Simulation summary

adsorbate-free Rh(111), N atom (bonded to 2 H and C, and to Rh of the surface) of intact adsorbed tBuNH2, coverage 1.01 × 10¹⁴ cm⁻²
functional: r2SCAN on r2SCAN+rVV10 geometries
Bader charge of N (ground state): -1.11 e
Bader charge of N (with the core hole, counting its charge): -1.24 e
adsorbate's gain of Bader electrons with the core hole (which overstates the charge transfer): 0.49

bare Ag(111) following hydrogen adsorption, 3.5 × 10¹⁴ cm⁻² H added, reaction H(g) → H(surface), in-plane supercell area: 0.86 nm2
functional: rev-vdW-DF2//r2SCAN+rVV10
remark: r2SCAN+rVV10 missed its lab check
mean reaction energy (from zero up to this coverage): -2.25 eV

a-Ga2O3, Ga atom (bonded to 4 O; 1.75 Å from the defect) at an O vacancy (charge +2; the missing O was bonded to 3 Ga; nearest metals Ga at 1.8 Å, Ga at 2.1 Å, Ga at 2.4 Å, Ga at 2.8 Å and Ga at 3.3 Å)
functional: r2SCAN
remark: such values missed their lab check; a learned potential made the glass; the structure isn't a minimum in HSE06; includes a lasting rearrangement of the glass
quadrupole coupling C_Q of ⁷¹Ga: 20.1 MHz
field-gradient asymmetry η: 0.51

V_O with added N near the a-SiO2/a-InGaZnO4 interface, 1.2 Å deep in a-InGaZnO4, measured from interface 2
functional: HISS
remark: one site in one model; includes a wider rearrangement of the stack; a lower structure may be missing; the defect moves or rebonds away from this site; an unsure charge correction; not checked against measurements
passivation reaction energy (negative if exothermic) exchanging atoms with N2 molecules (Fermi level at mid-gap of amorphous InGaZnO4): 0.39 eV
passivation reaction energy (negative if exothermic) from NH3, releasing 3/2 H2 (Fermi level at mid-gap of amorphous InGaZnO4): 1.62 eV

2H-aluminium nitride, hydrogen interstitial adjacent to magnesium replacing aluminum, spin state with total moment 0 μB for defect charge 0 and 1 μB for defect charge -1, metastable form of the defect at charge -1
functional: r2SCAN
remark: one charge is never the lowest (negative U); such energies were too low in their lab check
vertical photoionization energy (electron release from charge -1): 4.02 eV
vertical emission energy if radiative (hole capture at charge -1): 0.89 eV

the reaction CH2CNCH2* → CH2NCCH* + H* on Al/Cu-terminated η2-CuAl(001) (axes b < c < a)
functional: harmonic transition-state theory on RPBE//rev-vdW-DF2
log10 of the forward rate constant in s⁻¹ (200 °C): -2.3
log10 of the forward rate constant in s⁻¹ (300 °C): 0.6
log10 of the forward rate constant in s⁻¹ (400 °C): 2.6
log10 of the backward rate constant in s⁻¹ (300 °C, per site at unit coverages): 1.5

wurtzite gallium(III) nitride in #186, nitrogen self-interstitial adjacent to arsenic replacing nitrogen, spin state with total moment 1 μB for defect charge +2 and 0 μB for defect charge +1
functional: HISS
remark: it has rearranged away from the named sites; one charge is never the lowest (negative U); the pair isn't bound at some charges; such values missed their lab check
emission width at 0 K (electron capture at charge +2): 0.43 eV
emission width at 0 K (hole capture at charge +1): 0.40 eV

luzonite Ga0.75Al0.25As in #215, nickel interstitial, ordered compound, μi set to the pure elements
functional: HSE06
remark: a lower state may be missing; a hybrid suits this metal reservoir poorly; not checked against measurements
formation energy with Fermi level in mid gap: 1.28 eV
most stable charge with Fermi level in mid gap: 0.00 e
formation energy with Fermi level at valence band top (charge +1): 0.54 eV
formation energy with Fermi level at valence band top (charge 0): 1.28 eV

clean, distorted cubic TaN(100) surface, surface Ta atom (bonded to 5 N, and to C of the adsorbate; 0.6 Å below the adsorbate-free surface's top heavy atom; one of 3 alike) beside intact adsorbed hexafluorobutadiene, coverage 0.65 × 10¹⁴ cm⁻²
functional: RPBE ΔSCF on r2SCAN+rVV10 geometries
remark: its lab check passed, but had no case like this; the thin slab distorts; the surface is metastable, as it has a lower form; the slab is probably too thin, so it may be 0.4 eV off; its calibration, in a metal, may not carry over; at best metastable, as a reacted form is lower
core-level Ta 4f7/2 binding energy (from the Fermi level, calibrated to one measured line): 23.59 eV

Mg ad-cluster of 2 atoms on Pt(111), most stable cluster geometry obtained, surface reaction not included
functional: r2SCAN+rVV10
remark: this method missed its lab check; the program warned about an electronic state
binding energy per atom against isolated adatoms (positive if bound): -0.14 eV
energy to detach one atom as an isolated adatom: -0.28 eV
energy per atom relative to the bulk metal: -1.55 eV
binding energy per atom against free atoms (positive if bound): 3.37 eV

Ni(CH2CHCH2)2_ad on the mixed Al–Ni termination of NiAl(110) already covered by Ni adatoms at an areal density of 22.4 nm⁻², periodic surface cell of 0.94 square nanometres
functional: optB88-vdW//rev-vdW-DF2
remark: the same calculation in rev-vdW-DF2 missed its lab check on clean surfaces; the surface itself rearranges; the layer rearranges into a higher form than its reference, and a lower one may exist; an adsorbed state may be short-lived; it binds differently on the clean surface
change in adsorption energy from the clean surface (positive if weaker): -2.48 eV

reaction Ni(CH2CHCH2)Cp(g) + 2 SiH3Cl(g) → NiSi(s) + CpH(g) + CH3CHCH2(g) + SiCl2(g) + 2 H2(g)
functional: ωB97M-V with measured sublimation enthalpies and rev-vdW-DF2's formation energy of the solid
remark: this method missed its lab check
reaction enthalpy at 298 K: -1.36 eV

t-ZrO2 (P42/nmc) co-doped on the anion sublattice with 3.12% N and 3.12% Cl, Zr32O60N2Cl2 supercell, zero stress
functional: HSE06 on r2SCAN+rVV10 geometries
remark: not checked against measurements; the tetragonal cell is distorted, and is tetragonal only on average
highest filled level relative to the polar Pca21 phase's (aligned at the anions): -0.07 eV
lowest empty level relative to the polar Pca21 phase's (aligned at the anions): 0.10 eV

adsorbate-free Cu(111), C atom (bonded to O and 3 C; one of 4 alike) of intact adsorbed Hf(OtBu)4, coverage 0.67 × 10¹⁴ cm⁻²
functional: r2SCAN on r2SCAN+rVV10 geometries
Bader charge of C (ground state): 0.58 e
range of the initial-state C 1s shifts over the like atoms (highest less lowest): 0.06 eV

InAlP2 (space group P-4m2) in which Mg replaces 6.25% of the In atoms (6.8×10²⁰ cm⁻³), ordered alloy, periodically repeated neutral dopants, lattice constants fixed at the undoped r2SCAN values, no SOC
functional: HSE06 on r2SCAN geometries
remark: not checked against measurements
Fermi level below the valence band edge: 0.220 eV
Fermi level below the conduction band edge: 2.471 eV

amorphous In-Ga oxide (In:Ga = 1:5), Ga atom (bonded to 4 O at 1.80 to 1.94 Å) (the lower in coupling of 2 such), defect-free, quenched sample 5
functional: r2SCAN with semicore states
remark: such values missed their lab check; a learned potential made the glass
quadrupole coupling C_Q of ⁷¹Ga: 20.4 MHz

Ag_5 supported on the 0.5 ML (2×1) phase of O chemisorbed in the threefold hollows of Mo(110), most stable horizontal arrangement
functional: r2SCAN+rVV10
remark: the flat form isn't level
shortest Ag-Ag distance within the cluster: 2.74 Å
shortest distance to a surface O atom: 2.42 Å
net Bader charge on the cluster: 0.01 e
net Hirshfeld spin moment on the cluster: 0.0 μB
adhesion energy against the free cluster frozen in this shape (positive if bound): 6.63 eV

a regular O atom near the interface of Al2O3 on cation-terminated In0.5Ga0.5As(001), 1.2 Å into the amorphous Al2O3 from interface 1, the upper cation-terminated (001) face of In0.5Ga0.5As against Al2O3, total charge +1, reaction: H in a bond of the channel → H on the interface's O
functional: HSE06 + transition-state theory with a kT/h prefactor
remark: one path at one site in one model; the bonds that change differ from those named; not checked against measurements
log10 of the zero-point-corrected forward rate per second (at 125 °C): -1.6
log10 of the zero-point-corrected forward rate per second (at 400 °C): 4.6
log10 of the zero-point-corrected reverse rate per second (at 125 °C): -6.4
log10 of the zero-point-corrected reverse rate per second (at 400 °C): 1.7

reaction RhCl(CO)2* → Rh(CO)2* + Cl* on Si-terminated MnP-type RhSi(011) (axes b < a < c) precovered with 7.6 Cl per nm², periodic surface cell of 1.58 square nanometres
functional: RPBE//rev-vdW-DF2
remark: the layer rearranges into a higher form than its reference, and a lower one may exist; any barrier to entering the layer is left out; the top lies below the separated reactants or products
energy of the transition state relative to the gas-phase reactant: 0.64 eV

the aqueous conversion of [ReO3(C6H5O2)(H2O)] (distorted octahedral, singlet, ligand bound by 1 phenolic O and 1 phenolic OH, protonated at coordinated phenolic O) to [ReO3(C6H5O2)] (trigonal bipyramidal, singlet, ligand bound by 1 phenolic O and 1 phenolic OH, protonated at coordinated phenolic O), balanced by liquid water; ligand, in any protonation state: catecholate
functional: r2SCAN-D4/SMD//B3LYP-D4 with no outer waters
remark: not checked against measurements
standard Gibbs energy change at 25 °C: 1.1 kJ/mol

dinickel silicide (Ni2Si) in #62, bismuth diffusion by exchange with a vacancy, Bi_Ni + V_Ni start, lowest-energy pair with Bi on the Si site, axes b < a < c
functional: RPBE on r2SCAN geometries
remark: the same calculation in r2SCAN missed its lab check; an upper bound
activation energy of diffusion at a fixed vacancy concentration: 0.65 eV

α-aluminium oxide, nitrogen interstitial, spin state with total moment 1 μB for defect charge +2 and 2 μB for defect charge +1
functional: r2SCAN + one-dimensional multiphonon theory with HSE06 coupling
remark: the same atoms are lower as another defect; a lower electronic state was found; from an extrapolated curve; such values missed their lab check badly, and real capture can be far faster
direct multiphonon capture cross-section at 300 K (electron capture at charge +2): 7.6e-15 cm²

trimolybdenum silicide (Mo3Si) in #223, iridium replacing molybdenum
functional: r2SCAN
remark: not checked against measurements
solution energy (against bulk Ir and bulk Mo): 0.85 eV

bare Ge(100) slab with p(2×2) dimer buckling, N atom (in C6H18HfN3; bonded to 2 C and Hf, and to Ge of the surface) of the adsorbed product of the step Hf(NMe2)3* → Hf(NMe2)2* + NMe2* (earlier: Hf(NMe2)4 dissociates at its bond to NMe2), coverage 0.78 × 10¹⁴ cm⁻²
functional: r2SCAN on r2SCAN+rVV10 geometries
remark: the product may have lower forms
Bader charge of N (ground state): -1.30 e
Bader charge of N (with the core hole, counting its charge): -1.22 e
adsorbate's gain of Bader electrons with the core hole (which overstates the charge transfer): 0.42